With LDA on r2SCAN+rVV10 geometries, we obtain for a free-standing (112) film of 8 cation layers cut from tetragonal (P42/nmc) Hf0.5Zr0.5O2 (indexed on a 3.6 × 3.6 × 5.2 Å cell, Hf and Zr in alternate planes, at +3% biaxial strain, bare) (remark: not checked against measurements) an energy of the equally strained crystal that it was cut from relative to the bulk monoclinic (P21/c) phase without strain of 160.0 meV per cation. With one-shot HSE06 on r2SCAN+rVV10 orbitals and geometries, we obtain for a freestanding (100)-oriented tetragonal ZrO<sub>2</sub> (P42/nmc) thin film with a thickness of 8 cation layers (Miller indices referred to a 3.6 × 3.6 × 5.2 Å cell, under +3% biaxial strain, clean surfaces) (remark: not checked against measurements) an energy of the equally strained crystal that it was cut from relative to the bulk monoclinic (P21/c) phase without strain of 147.0 meV per cation. With r2SCAN+rVV10, we obtain for an unsupported (011) thin film of polar orthorhombic HfO<sub>2</sub> (space group Pmn21) with a thickness of 5 metal-atom layers (Miller indices referred to a 3.4 × 5.1 × 3.8 Å cell, under +1.5% biaxial strain, clean surfaces) (remark: not checked against measurements) an energy of the equally strained crystal that it was cut from relative to the bulk monoclinic (P21/c) phase without strain of 125.2 meV per cation and a vacuum level at the polarization's positive face minus that at its negative face of 0.00 eV.